Computed values

At the r2SCAN level, Al9Pd4Sc11 (space group Cmmm, orthorhombic) shows a states at the Fermi level per eV per atom of its element (Sc 3d) of 0.66, a states at the Fermi level per eV per atom of its element (Pd 4d) of 0.10 and a states at the Fermi level per eV per atom of its element (Al 3p) of 0.23. At the r2SCAN+U level, MnNiO8P2 (space group P21/m, monoclinic) shows a nearest neighbours (P–O) of 1.49 Å, a nearest neighbours (Mn–O) of 1.87 Å and a nearest neighbours (Ni–O) of 1.94 Å. According to r2SCAN+rVV10, Y7RuI12 (space group R-3) has a states at the Fermi level per eV per atom of its element (Y 4d) of 0.55, a states at the Fermi level per eV per atom of its element (Ru 4d) of 0.023 and a states at the Fermi level per eV per atom of its element (I 5p) of 0.038. According to r2SCAN, Sc2RhGa8 (space group P4/mmm) has a nearest neighbours (Rh–Ga) of 2.50 Å, a nearest neighbours (Ga–Ga) of 2.79 Å and a nearest neighbours (Sc–Ga) of 2.87 Å. At the r2SCAN level, Au2Ga8Rh (space group C2/m, monoclinic) shows an absorption of a small sphere in water (400 to 700 nm) of 12 μm²/μm³ and an absorption of a small sphere in water (700 to 1350 nm) of 2.8 μm²/μm³. At the HSE06 level, As2Cu2GdLi (space group P-3m1, trigonal) shows a calculated band gap of 0.00 eV. At the r2SCAN+rVV10 level, Cs3Cd(NO3)I4 (space group Pnma) shows an electron mass (along a) of 5.3 m_e, an electron mass (along c) of 9.0 m_e and an electron mass (along b) of 9.7 m_e. According to r2SCAN+U, CuMgO6Pt2 (space group Cmmm, orthorhombic) has a mean Bader charge (Cu) of 1.14 e, a mean Bader charge (Mg) of 1.77 e, a mean Bader charge (Pt) of 1.62 e and a mean Bader charge (O) of -1.02 e.